Calculated properties

With DFT-HSE06, we obtain for cubic Cd₃PbSe₄ (Pm-3m) an atomic volume of 24.6 Å3/atom. With r²SCAN+rVV10, we obtain for tetragonal BaZrN₂ (P4/nmm) (+1.5% [001] uniaxial strain) an electron band mass of 0.32 m0. With DFT-HSE06, we obtain for orthorhombic Cu₂SnSe₂Te (Imm2) (remark: doubtful) a calculated bandgap of 0.53 eV. Calculations on Mn4HgO5 (I4/m) (spins ferromagnetic) with DFT-r2SCAN yield an atomic volume of 11.9 Å3/atom. Calculations on monoclinic NbZr₅N₅ (C2/m) with DFT-PBEsol yield an atomic volume of 12.6 Å3/atom. Calculations on tetragonal Ir₃Ni₂ (I4/mmm) with DFT (LDA) yield a density of states within about 0.2 eV of the Fermi energy of 1.393 states/eV per atom. Calculations on monoclinic C₆H₁₈I₂N₂Pd (C2/m) with r²SCAN+rVV10 yield a ρ of 2.413 g/cm³, an average nearest-neighbor distance of 1.217 Å, a lattice parameter a of 9.340 Å, a cell length b of 9.288 Å, a length of lattice vector c of 7.593 Å and a cell angle beta (conventional cell) of 91.88 deg. Calculations on monoclinic In₃Se₂S₂ (C2/m) with DFT-r2SCAN yield an atomic volume of 25.1 Å3/atom. Calculations on Ti5W4Al (P4/mmm) with DFT-r2SCAN yield a density of states within about 0.2 eV of the Fermi energy of 1.173 states/eV per atom. Calculations on tetragonal RuIn₃ (P4₂/mnm) with DFT-r2SCAN yield an atomic volume of 22.6 Å3/atom. Calculations on triclinic CoNi₂Sb₈ (P-1) with DFT-r2SCAN yield an elastic Debye temperature θ_D of 245.7 K. Calculations on monoclinic In₃Ga₄AlP₈ (Pm) (applied [100]–[010] shear of +6.75%) with DFT (LDA) yield a m_h* (harmonic average over directions) of 0.186 m0. With DFT-PBEsol, we obtain for tetragonal Fe₃Co₃Pd₂ (P4mm) an atomic volume of 11.9 Å3/atom. With DFT-r2SCAN, we obtain for tetragonal Be₂SnPbAs₄ (I-4) a formation energy from the elements of -0.19 eV/atom. Calculations on Ru6CoIr (Pm-3) with DFT-r2SCAN yield a net magnetization of 0.14 μB per atom. With SevenNet-0 (machine-learned potential), we obtain for Cd5MnPt6 (Immm) an atomic volume of 17.1 Å3/atom. With vdW-DF2, we obtain for TlPtPO6 (P312) (on the lattice of TlPtAsO6) a density of states within about 0.2 eV of the Fermi energy of 0.188 states/eV per atom. With DFT-r2SCAN, we obtain for cubic Cu₄Al (P2₁3) (+2% biaxial strain parallel to (110)) an elastic strain energy of 6.344 meV per atom and a ⟨σ_∥⟩ (tension positive) of 4.258 GPa. Calculations on rhombohedral In₄BP₅ (R3m) with PET-OMAD-S (machine-learned potential) yield an atomic volume of 22.6 Å3/atom. Calculations on Mg4LaGa3 (P4/mmm) with HISS yield a density of states within about 0.2 eV of the Fermi energy of 0.294 states/eV per atom, an arithmetic mean of the Voigt and Reuss shear moduli of 39.06 GPa, a VRH Young's modulus of 94.33 GPa, an elastic constant C11 of 101.2 GPa, an elastic constant C12 of 30.39 GPa and an elastic constant C13 of 28.62 GPa. Calculations on ZrPdSi (P-62m) with PET-OMat-S (machine-learned potential) yield an atomic volume of 16.7 Å3/atom. Calculations on Na4BaAs2 (R-3m) with DFT-HSE06 yield an atomic volume of 27.0 Å3/atom. With evGW@r²SCAN, we obtain for tetragonal lithium barium orthosilicate (Li₂BaSiO₄) (I-42m) ((100) biaxial strain, ε_∥ = +2%, ε_⊥ = 0) a photon energy at which the absorption coefficient reaches 10 μm⁻¹ of 8.782 eV, a reflectance R at λ = 589 nm of 5.788 %, an index of refraction n for 589 nm light of 1.634, an absorption index k at 589 nm of 0.000, an index of refraction n for 193 nm light of 1.778 and an absorption index k at 193 nm of 0.000. With DFT-PBEsol, we obtain for hexagonal arsenic trifluoride (AsF₃) (P6₃/mmc) a m_h* (harmonic average over directions) of 1.464 m0 and a median energy of optical transitions of 6.258 eV.